Calculated properties

amorphous SiO<sub>2</sub> surface at a coverage of 4.1 OH per nm², intact adsorbed BuOH, adsorption density 0.69 nm⁻²
functional: r2SCAN on r2SCAN+rVV10 geometries
remark: one small patch, and a learned potential made the glass; the surface is metastable, as it has a lower form
shift of the vacuum level by the adsorbate (relative to the adsorbate-free surface): -0.15 eV

hydroxylated monoclinic HfO2(-111), with 2.3 terminal OH and 2.3 bridging OH per nm², intact adsorbed ZnEt2, coverage 0.76 per nm²
functional: r2SCAN on r2SCAN+rVV10 geometries
shift of the vacuum level by the adsorbate (relative to the adsorbate-free surface): -0.18 eV

hydroxylated α-Al2O3(0001), with 15.3 bridging OH per nm², adsorbed product of the step O-AlMe2* + O3 → O-AlMe(CH2-OOOH)* (earlier: AlMe3 monomer binds at O-H and loses Me as CH4), coverage 0.73 per nm²
functional: r2SCAN on r2SCAN+rVV10 geometries
remark: the product may have lower forms
shift of the vacuum level by the adsorbate (relative to the adsorbate-free surface): 0.93 eV

clean Si(100)-p(2×2) surface with asymmetric dimers, intact adsorbed SOCl2, adsorption density 0.85 nm⁻²
functional: r2SCAN on r2SCAN+rVV10 geometries
remark: at best metastable, as a reacted form is lower; a bond of the surface opens
shift of the vacuum level by the adsorbate (relative to the adsorbate-free surface): -0.09 eV